{"formula": "AlMe3 adsorbed on fluorinated α-Al2O3(0001), with 15.3 bridging F per nm²", "case": "molecularly adsorbed at 0.73 per nm²", "xc": "RPBE-D3//r2SCAN+rVV10", "remark": "not checked against measurements", "adsorption energy relative to ½ Al2Me6 [eV]": 0.03}
{"formula": "one CH4 molecule on free-standing monolayer h-BN with a six-atom hole (one ring) whose 6 rim atoms each carry one H", "xc": "RPBE-D3(0) on r2SCAN+rVV10 geometries", "remark": "r2SCAN+rVV10 missed its lab check on the few such cases measured", "adsorption energy (in its physisorption well on the way out, negative if bound) [eV]": -0.145, "adsorption energy (in its physisorption well on the way in, negative if bound) [eV]": -0.141}
{"formula": "clean GaN(0001)-2×2 with Ga adatoms", "case": "reaction GaH(g) → GaH* (adsorption of a growth species), 1.05 nm² cell", "xc": "rev-vdW-DF2//r2SCAN+rVV10", "remark": "not checked against measurements", "energy of adsorption (negative when energetically favourable) [eV]": -2.49}
{"formula": "B adsorbed on Si-terminated CoSi₂(111)", "case": "boron coverage of 2.0 nm⁻², most stable position", "xc": "RPBE on rescaled rev-vdW-DF2 geometries", "remark": "the same calculation in rev-vdW-DF2 missed its lab check on pure metals; the thin clean slab is slightly more stable with its upper planes slid", "adsorption energy of B relative to gas-phase BH₃ − 3/2 H₂ (negative = exothermic) [eV]": 0.11}
{"formula": "AlMe3 adsorbed on Si(111), with one CH3 on each top Si atom", "case": "coverage 0.87 per nm², intact", "xc": "rev-vdW-DF2//r2SCAN+rVV10", "remark": "not checked against measurements", "adsorption energy relative to ½ Al2Me6 [eV]": 0.04}
{"formula": "clean AlN(11-20)", "case": "reaction InCH3(g) → InCH3* (adsorption of a growth species), 1.07 nm² cell", "xc": "RPBE//r2SCAN+rVV10", "remark": "not checked against measurements", "adsorption energy (negative if bound) [eV]": -1.20}
{"formula": "AlMe3 adsorbed on α-cristobalite SiO2(101) with 4.9 Cl per nm²", "case": "molecularly adsorbed at 0.61 per nm²", "xc": "ωB97M-V//r2SCAN+rVV10", "remark": "not checked against measurements; at best metastable, as a reacted form is lower in r2SCAN+rVV10", "adsorption energy relative to ½ Al2Me6 [eV]": 0.02}
{"formula": "single HCl molecule on suspended graphene with one H-terminated nanopore (ten atoms of two adjacent rings missing, one H on each of 8 rim atoms)", "xc": "RPBE-D3(0) on r2SCAN+rVV10 geometries", "remark": "r2SCAN+rVV10 missed its lab check on the few such cases measured", "physisorption energy E_phys (negative if exothermic) [eV]": -0.324}